Simulation summary

Within r²SCAN+rVV10, the indium chromium telluride InCrTe$_{2}$ (R3m) is found to have a magnetization M of 0.00 Bohr magnetons per atom.
Within r²SCAN+U, the cerium niobium oxide Ce$_{6}$NbO$_{12}$ (R$\bar{3}$) is found to have a magnetization M of 0.26 Bohr magnetons per atom.
Within r²SCAN+U, NiP$_{3}$O$_{9}$ (P2$_{1}$2$_{1}$2$_{1}$) is found to have a magnetization M of 0.00 Bohr magnetons per atom.
Within r²SCAN+rVV10, C12H8AgN2O4 (P21/c) is found to have a magnetization M of 0.00 Bohr magnetons per atom.
Within r²SCAN+U+rVV10, the cesium yttrium cobalt bromide CsYCo$_{2}$Br$_{8}$ (C2/m) is found to have a magnetization M of 0.00 Bohr magnetons per atom.
NbWMn₄ (F4̄3m, cubic) was studied in r2SCAN meta-GGA, where its magnetization M equals 0.00 Bohr magnetons per atom.
TiBi (P63/mmc) was studied in r2SCAN meta-GGA, where its magnetization M equals 0.00 Bohr magnetons per atom.
the rubidium strontium uranium selenide Rb$_{2}$SrUSe$_{4}$ (P2/m) was studied in r²SCAN+rVV10, where its magnetization M equals 0.25 Bohr magnetons per atom.